- Zn2SnO4 (P4122) with W on 6.25% of the Zn sites (1.5×10²¹ cm⁻³), periodic array of neutral dopants, site beside 6 O, at the undoped r2SCAN lattice, site symmetry 2, no spin-orbit coupling: HSE06 on r²SCAN geometries (remark: not checked against measurements) theoretical centroid of the majority-spin W d-derived in-gap level, measured from the valence band maximum 2.95 eV, theoretical minimum energy of the spin-majority W d level in the band gap, measured from the valence band maximum 2.75 eV, theoretical upper edge of the majority-spin W d in-gap level relative to the VBM 3.09 eV, filling of the majority-spin W d level in the gap 100 %, fraction on W of the majority-spin W d level in the gap 78 %